Calculated properties

trigonal Sr2RuGa6 in P-3, Zn_Ga, 1-in-18 replacement by DFT-HSE06 => density of states within about 0.4 eV of the Fermi energy 0.349 states/eV per atom
δ-Pd2Al3 in P-3m1, W_Pd, 1-in-18 replacement by rev-vdW-DF2 => density of states within about 0.4 eV of the Fermi energy 0.324 states/eV per atom
Ti3Al2 in C2/m by DFT-r2SCAN => density of states within about 0.4 eV of the Fermi energy 0.639 states/eV per atom, spin polarization near the Fermi level -9.15 %, largest on-site spin moment 0.594 μB
orthorhombic FeCu4Se2S2 in Fmm2 by DFT-r2SCAN => density of states within about 0.4 eV of the Fermi energy 0.348 states/eV per atom, spin polarization near the Fermi level 57.56 %, largest on-site spin moment 3.298 μB, mixing energy relative to FeCu4S4 and FeCu4Se4 in the I-42m structure 3.852 meV/atom
trigonal Sc3C2 in P-3m1 by DFT-r2SCAN => density of states within about 0.4 eV of the Fermi energy 0.348 states/eV per atom
tetragonal Nb7Au in P4/mmm by WC => density of states within about 0.4 eV of the Fermi energy 0.908 states/eV per atom
Ru3Rh2Co5 in P3m1 by DFT-HSE06 => density of states within about 0.4 eV of the Fermi energy 0.497 states/eV per atom, spin polarization near the Fermi level -10.81 %, largest on-site spin moment 2.292 μB
monoclinic Ag3Zn4Al2 in C2/m, Va_Ag^0 (next to 2 Ag, 4 Al and 6 Zn), 36-atom supercell by DFT (LDA) => density of states within about 0.4 eV of the Fermi energy 0.326 states/eV per atom
orthorhombic Mg3Zr2Ga3 in Pmmm, Va_Zr^0, 32-atom supercell by DFT-r2SCAN => density of states within about 0.4 eV of the Fermi energy 0.337 states/eV per atom
tetragonal CaNiCuSi2 in I-4m2, Va_Ca^0, 25-atom supercell by DFT (LDA) => density of states within about 0.4 eV of the Fermi energy 0.507 states/eV per atom
SrLaO in P-1, neutral Sr vacancy (12-fold site), 36-atom cell by DFT-r2SCAN => density of states within about 0.4 eV of the Fermi energy 0.882 states/eV per atom
tetragonal Ta2VC2Si in I4mm by r2SCAN+SOC => density of states within about 0.4 eV of the Fermi energy 0.377 states/eV per atom